Calculated properties

formula, symmetry, case, theory, "theoretical direct gap Eg,dir [eV]"
Ba2PbTiO6, Pmm2, [100] axis strained uniaxially by -3.6%, revTPSS, 1.073
MgCd3S4, R3m, +1.6% uniaxial strain along [0001], GGA-PBEsol, 1.297